Simulation summary

| compound | space group | theory | remark | heat of formation [eV atom⁻¹] |
|---|---|---|---|---|
| Y₃Si | R3̄m, rhombohedral | revTPSS | doubtful: it includes the strain energy of another functional's geometry | -0.18 |
| ReW3S7Te | P3m1 | r²SCAN+D3(BJ) | - | -0.71 |